Compound; Symmetry; Functional; Result
H2Ge(NMe2)2 at 140 °C; -; B3LYP-D3(BJ); "oxide-surface transition-state energy -0.05 eV; energy change for the reaction on oxide -0.55 eV"
Rb4CdO3; Cc; r2SCAN meta-GGA; E_f -1.17 eV/atom